Calculated properties

| Crystal | Space group | System | Theory | Remark | Result |
|---|---|---|---|---|---|
| BeMgP₄Sn₂ | No. 82 | electron transport | HSE06+SOC | - | Seebeck coefficient at 300 K (doping 1e+18 per cm³) -421 μV/K; Seebeck coefficient at 300 K (doping 1e+19 per cm³) -237 μV/K; Seebeck coefficient at 300 K (doping 1e+20 per cm³) -122 μV/K; Seebeck coefficient at 300 K (doping 1e+21 per cm³) -56 μV/K |
| ordered Ba₀.₅Ca₀.₅S | No. 166 | at a temperature of 300 K | r2SCAN+rVV10 | - | lattice thermal conductivity (a) 5.2 W/(m K); lattice thermal conductivity (b) 5.2 W/(m K); lattice thermal conductivity (c) 4.6 W/(m K) |
| HfS₅SeZr | No. 6 | electron transport | r2SCAN+SOC | The undoped crystal's own electrons and holes change the coefficient by 10 μV/K or more up to 10¹⁸ per cm³ at 900 K, and the second set's often at heavier doping and lower temperature too. Those values hang on the gap, and on giving electrons and holes the same relaxation time. r2SCAN usually makes a gap too narrow. HSE06 gives these bands a gap of 1.76 eV | highest power factor over relaxation time (300 K) 20 ×10¹⁰ W/(m K² s); highest power factor over relaxation time (600 K) 49 ×10¹⁰ W/(m K² s); highest power factor over relaxation time (900 K) 76 ×10¹⁰ W/(m K² s) |
| F₅LaZn | No. 15 | - | r2SCAN | - | rms displacement at 298 K (F, a) 0.162 Å; rms displacement at 298 K (F, b) 0.164 Å; rms displacement at 298 K (F, c) 0.164 Å |
| Ag₂Cr₃S₈Sb | No. 166 | - | r2SCAN | - | formation energy -0.70 eV per atom |
| GeIn₃O₆ | No. 36 | - | r2SCAN | - | mean phonon frequency 305 cm-1; Debye temperature of the mean phonon frequency 585 K; widest phonon gap 117 cm-1; zero point energy 56.7 meV/atom; isochoric specific heat at 298 K 0.396 J/(g K) |
| YPd2Si2 | I4/mmm | - | r2SCAN | - | highest phonon frequency 450 cm-1; mean phonon frequency 197 cm-1; Debye temperature of the mean phonon frequency 378 K; widest phonon gap 92 cm-1; zero point energy 36.7 meV/atom; isochoric specific heat at 298 K 0.318 J/(g K) |
| CuGaO₄Rh | No. 91 | - | r2SCAN | - | rms displacement at 298 K (O, c) 0.075 Å; rms displacement at 298 K (O, perpendicular to c) 0.069 Å |